Task: estimate the r2SCAN result for In₂GaNAs₂ (I4̄m2, tetragonal).
Answer: mass density 5.892 g/cm³, ⟨dNN⟩ 2.344 Å, lattice parameter along the a axis 3.962 Å, lattice constant c 16.64 Å and mean distance between the nitrogen site and the 4 closest atoms 2.257 Å

Task: estimate the r2SCAN result for ScZn₂SbS₅O (P1, triclinic).
Answer: mass density 4.206 g/cm³, ⟨dNN⟩ 2.220 Å, lattice parameter along the a axis 6.082 Å, length of lattice vector b 6.207 Å, lattice constant c 6.396 Å and average bond length from O to its 3 closest atoms 2.068 Å

Task: estimate the r2SCAN result for Mo3WGe8 (Immm).
Answer: mass density 9.682 g/cm³, ⟨dNN⟩ 2.663 Å, lattice parameter along the a axis 4.696 Å, length of lattice vector b 8.187 Å, lattice constant c 9.392 Å and average bond length from W to its 10 closest atoms 2.712 Å

Task: estimate the r2SCAN result for In3AlAsSb3 (Cm).
Answer: mass density 5.279 g/cm³, ⟨dNN⟩ 2.668 Å, lattice parameter along the a axis 14.87 Å, length of lattice vector b 4.492 Å, lattice constant c 7.759 Å and interaxial angle β in the conventional cell 99.86 deg

Q: What does r2SCAN give for AlTlSb₂ (I4̄2d, tetragonal)?
A: The mass density is 5.963 g/cm³, the ⟨dNN⟩ is 2.731 Å, the lattice parameter along the a axis is 6.427 Å, the lattice constant c is 12.81 Å and the mean distance between the antimony site and the 4 closest atoms is 2.784 Å.

Q: What does r2SCAN give for MoW₂Rh₅ (Amm2, orthorhombic)?
A: The mass density is 14.20 g/cm³, the ⟨dNN⟩ is 2.695 Å, the lattice parameter along the a axis is 4.380 Å, the length of lattice vector b is 5.462 Å, the lattice constant c is 9.566 Å and the average bond length from Mo to its 12 closest atoms is 2.730 Å.

Task: estimate the PBEsol result for Al₂BiAsTe₄ (P2/m, monoclinic).
Answer: mass density 6.648 g/cm³, ⟨dNN⟩ 2.913 Å, lattice parameter along the a axis 7.241 Å, length of lattice vector b 4.087 Å, lattice constant c 7.520 Å and interaxial angle β in the conventional cell 107.8 deg

Q: What does r2SCAN give for Ta4TiCN4 (P3m1)?
A: The mass density is 12.98 g/cm³, the ⟨dNN⟩ is 2.201 Å, the lattice parameter along the a axis is 2.953 Å, the lattice constant c is 14.23 Å and the mean distance between the titanium site and the 6 closest atoms is 2.211 Å.

Q: What does r2SCAN+D3(BJ) give for Bi4Se3STe2 (Pm)?
A: The mass density is 7.427 g/cm³, the ⟨dNN⟩ is 2.895 Å, the lattice parameter along the a axis is 7.301 Å, the length of lattice vector b is 4.214 Å, the lattice constant c is 10.18 Å and the interaxial angle β in the conventional cell is 103.8 deg.

Q: What does rVV10 give for Hg₃Sb₂AsP₃ (Cm, monoclinic)?
A: The mass density is 6.586 g/cm³, the ⟨dNN⟩ is 2.802 Å, the lattice parameter along the a axis is 6.371 Å, the length of lattice vector b is 11.04 Å, the interaxial angle β in the conventional cell is 106.4 deg and the average bond length from As to its 3 closest atoms is 2.411 Å.

Q: What does r2SCAN give for HfZrSbN (P6̄m2, hexagonal)?
A: The mass density is 9.807 g/cm³, the ⟨dNN⟩ is 2.454 Å, the lattice parameter along the a axis is 3.467 Å, the lattice constant c is 13.19 Å and the mean distance between the antimony site and the 12 closest atoms is 3.205 Å.

Q: What does PBEsol give for Cr₆MnCoSn₄ (I4mm, tetragonal) (remark: doubtful)?
A: The mass density is 8.938 g/cm³, the ⟨dNN⟩ is 2.526 Å, the lattice parameter along the a axis is 4.318 Å, the lattice constant c is 17.95 Å, the average bond length from Mn to its 4 closest atoms is 2.456 Å and the average bond length from Co to its 4 closest atoms is 2.574 Å.

Task: estimate the r2SCAN result for Cd₃PbSe₄ (Pmmm, orthorhombic).
Answer: mass density 7.267 g/cm³, ⟨dNN⟩ 2.851 Å, lattice parameter along the a axis 4.086 Å, length of lattice vector b 5.869 Å, lattice constant c 8.198 Å and mean distance between the cadmium site and the 6 closest atoms 2.884 Å

Q: What does r2SCAN give for CaTa₂O₆ (Imm2, orthorhombic)?
A: The mass density is 7.049 g/cm³, the ⟨dNN⟩ is 1.999 Å, the lattice parameter along the a axis is 5.547 Å, the length of lattice vector b is 7.712 Å, the lattice constant c is 5.484 Å and the mean distance between the calcium site and the 5 closest atoms is 2.394 Å.

Task: estimate the r2SCAN result for RuBiSe (P2₁/c, monoclinic).
Answer: mass density 10.15 g/cm³, ⟨dNN⟩ 2.535 Å, lattice parameter along the a axis 6.549 Å, length of lattice vector b 6.445 Å, lattice constant c 6.567 Å and interaxial angle β in the conventional cell 113.3 deg

Task: estimate the r2SCAN+D3(BJ) result for GaSe (C2/m, monoclinic).
Answer: mass density 4.996 g/cm³, ⟨dNN⟩ 2.436 Å, lattice parameter along the a axis 16.62 Å, length of lattice vector b 3.760 Å, lattice constant c 9.823 Å and interaxial angle β in the conventional cell 104.9 deg
As measured, GaSe (hexagonal, layered) has a density of 5.03 g/cm³.

Task: estimate the r2SCAN result for Zn₃STe₂ (Imm2, orthorhombic).
Answer: mass density 5.291 g/cm³, ⟨dNN⟩ 2.445 Å, lattice parameter along the a axis 4.162 Å, length of lattice vector b 12.48 Å, lattice constant c 5.842 Å and mean distance between the zinc site and the 4 closest atoms 2.548 Å

Task: estimate the PBEsol result for CrC₄ (P4/mnc, tetragonal).
Answer: mass density 3.644 g/cm³, ⟨dNN⟩ 1.543 Å, lattice parameter along the a axis 5.999 Å, lattice constant c 2.533 Å and average first-shell bond length around the C site 1.994 Å

Task: estimate the r2SCAN result for Ta₂WSi₆ (C222, orthorhombic).
Answer: mass density 9.386 g/cm³, ⟨dNN⟩ 2.548 Å, lattice parameter along the a axis 4.705 Å, length of lattice vector b 8.230 Å, lattice constant c 6.527 Å and mean distance between the tantalum site and the 10 closest atoms 2.675 Å

Q: What does r2SCAN give for Ru₃Zr₂Si (P3̄m1, trigonal)?
A: The mass density is 9.071 g/cm³, the ⟨dNN⟩ is 2.680 Å, the lattice parameter along the a axis is 4.448 Å, the lattice constant c is 5.489 Å, the average bond length from Si to its 8 closest atoms is 2.730 Å and the average bond length from Zr to its 8 closest atoms is 2.732 Å.

Q: What does r2SCAN give for Na₂ZnSnSTe₃ (Cm, monoclinic)?
A: The mass density is 4.082 g/cm³, the ⟨dNN⟩ is 2.588 Å, the lattice parameter along the a axis is 8.381 Å, the length of lattice vector b is 8.731 Å, the lattice constant c is 8.265 Å and the interaxial angle β in the conventional cell is 119.8 deg.

Task: estimate the r2SCAN result for PbCdSSe (R3m, rhombohedral).
Answer: mass density 7.249 g/cm³, ⟨dNN⟩ 2.847 Å, lattice parameter along the a axis 4.111 Å, lattice constant c 20.22 Å and mean distance between the cadmium site and the 6 closest atoms 2.815 Å

Q: What does HSE06 give for MgZnSeS (P1, triclinic)?
A: The mass density is 3.714 g/cm³, the ⟨dNN⟩ is 2.411 Å, the lattice parameter along the a axis is 3.864 Å, the length of lattice vector b is 6.245 Å, the lattice constant c is 7.664 Å and the mean distance between the zinc site and the 4 closest atoms is 2.445 Å.

Q: What does r2SCAN give for Mg2TeSe (P4/mmm) (3 + 3 superlattice)?
A: The mass density is 4.513 g/cm³, the ⟨dNN⟩ is 2.741 Å, the lattice parameter along the a axis is 4.060 Å, the lattice constant c is 17.09 Å, the average bond length from Se to its 6 closest atoms is 2.808 Å and the average bond length from Te to its 6 closest atoms is 2.919 Å.

Task: estimate the r2SCAN result for Nb₆InSn (Pm3̄, cubic) (+1% axial strain in the [001] direction).
Answer: mass density 8.773 g/cm³, ⟨dNN⟩ 2.701 Å, shortest bond length from Sn to its first coordination sphere 2.956 Å, longest Sn bond length in the first coordination shell 2.971 Å and mean lateral strain ε_lat -0.397 %

Task: estimate the r2SCAN result for chalcopyrite BeSiAs₂.
Answer: mass density 4.099 g/cm³, ⟨dNN⟩ 2.283 Å, lattice parameter along the a axis 5.334 Å, lattice constant c 10.65 Å and mean distance between the beryllium site and the 4 closest atoms 2.257 Å

Task: estimate the r2SCAN result for A15 Mo₃Pt (Pm3̄n, cubic).
Answer: mass density 12.91 g/cm³, ⟨dNN⟩ 2.569 Å, lattice parameter along the a axis 4.990 Å and mean distance between the molybdenum site and the 14 closest atoms 2.900 Å
In experiments on it, a = 4.989 Å (A15).

Q: What does r2SCAN give for LiPbN (P6₃mc, hexagonal)?
A: The mass density is 7.372 g/cm³, the ⟨dNN⟩ is 2.217 Å, the lattice parameter along the a axis is 3.387 Å, the lattice constant c is 10.34 Å and the mean distance between the lead site and the 3 closest atoms is 2.346 Å.

Q: What does r2SCAN give for Hf₃MnO (Pm3̄m, cubic)?
A: The mass density is 11.96 g/cm³, the ⟨dNN⟩ is 2.373 Å, the lattice parameter along the a axis is 4.383 Å and the mean distance between the hafnium site and the 2 closest atoms is 2.191 Å.

Task: estimate the r2SCAN result for Cu₂AgZn (P4/mmm, tetragonal).
Answer: mass density 9.282 g/cm³, ⟨dNN⟩ 2.567 Å, lattice parameter along the a axis 2.821 Å, lattice constant c 6.753 Å and mean distance between the copper site and the 13 closest atoms 2.714 Å

Q: What does r2SCAN give for RhCu (P4/mmm, tetragonal)?
A: The mass density is 10.75 g/cm³, the ⟨dNN⟩ is 2.612 Å, the lattice parameter along the a axis is 2.668 Å, the lattice constant c is 3.612 Å and the mean distance between the copper site and the 12 closest atoms is 2.631 Å.

Task: estimate the r2SCAN result for Be₂Zn₄Se₄STe (P1, triclinic).
Answer: mass density 4.931 g/cm³, ⟨dNN⟩ 2.322 Å, lattice parameter along the a axis 6.452 Å, length of lattice vector b 6.736 Å, lattice constant c 6.741 Å and mean distance between the beryllium site and the 4 closest atoms 2.298 Å